## cobalt disilicide in Fm-3m, #225, anti-site disordering, LRO parameter η = 0.74 (η = 1 perfectly ordered, η = 0 random), spins initialized parallel
DFT-PBEsol results
remark: not fully relaxed
minimum Co–Co nearest-neighbor distance: 2.23 Å
d_min(Co–Si): 2.13 Å
minimum Si–Si nearest-neighbor distance: 2.34 Å